{"formula": "hexagonal SrMgZn", "sg": "P-6m2, No. 187", "case": "Cu substitutional on Zn, substitution level 1/12", "xc": "hybrid DFT (HSE06)", "remark": "doubtful", "substitution energy [eV]": 0.35}
{"formula": "trigonal Be₃HgZn₂Te₆", "sg": "P3m1, No. 156", "xc": "DFT (r2SCAN)", "cell length a [angstrom]": 4.192, "length of lattice vector c [angstrom]": 20.99}
{"formula": "Hf4NiGe", "sg": "I422", "xc": "hybrid DFT (HSE06)", "remark": "doubtful: it includes the strain energy of another functional's geometry", "formation enthalpy [eV per atom]": -0.45}
{"formula": "hexagonal MnAl₅", "sg": "P6₃22, No. 182", "case": "(10-10) facet, 4.1 Å thick", "xc": "DFT (r2SCAN)", "remark": "doubtful", "WF [eV]": 4.32}
{"formula": "PdS", "sg": "P42/mmc", "case": "(101) surface, 15.1 Å film", "xc": "DFT (r2SCAN)", "electron affinity (EA) [eV]": 5.56}
{"formula": "trigonal Ba₃Se₂Po", "sg": "P-3m1, No. 164", "xc": "DFT (PBEsol)", "lowest optical-branch frequency at the BZ center (negative for an imaginary mode) [cm^-1]": 53.66}
{"formula": "orthorhombic Au₈CuIn₂", "sg": "Immm, No. 71", "case": "neutral antisite In on the Au sublattice (12-fold site), 33-atom supercell, referenced to the pure elements", "xc": "DFT (PBEsol)", "ΔEf [eV]": -0.17}
{"formula": "CeHg", "sg": "Pm-3m", "xc": "r2SCAN+SOC", "density of states within about 0.2 eV of the Fermi energy [states/eV per atom]": 1.327, "largest atomic spin magnetic moment [μB]": 1.121, "max. abs. orbital moment on a single atom [μB]": 0.216}
{"formula": "orthorhombic Nb₁₂Al₃Sn", "sg": "Pmmm, No. 47", "case": "neutral Al vacancy (site 1 of 2), 32-atom host supercell", "xc": "DFT (r2SCAN)", "density of states within about 0.4 eV of the Fermi energy [states/eV per atom]": 1.122}
{"formula": "Mn3Fe4", "sg": "I4mm", "xc": "SevenNet-l3i5 (machine-learned potential)", "bulk modulus B [GPa]": 321}
{"formula": "Mg₃RhCu₂In₃", "case": "thin (10-10)-oriented layer, around 13 Å in thickness, indices relative to the ordered structure's axes, outermost In exchanged for Ga", "xc": "AM05", "remark": "doubtful", "density of states within about 0.2 eV of the Fermi energy [states/eV per atom]": 0.361}
{"formula": "tetragonal Zr₄CoP", "sg": "P4/mcc, No. 124", "case": "Al substitutional on Co, substitution level 1/4", "xc": "DFT (PBEsol)", "density of states within about 0.4 eV of the Fermi energy [states/eV per atom]": 0.965}